First-principles data

compound & symmetry & system & theory & remark & spin density integrated over the atom's Voronoi cell [electrons] & d-orbital spin population in the atom's PAW sphere [electrons] \\
\hline
polar orthorhombic HfO2 & Pca2_1, #29 & defect pair of a titanium dopant on a hafnium site and an yttrium dopant on a hafnium site, charge 0, spin 1/2, about C1 symmetry, nucleus: Hf with 7 O at 2.03 to 2.25 Å, 2.25 Å from the atom with the most spin & HSE06 & a lower, rearranged state exists; the electron may be partly the host's own & -0.004 & -0.005 \\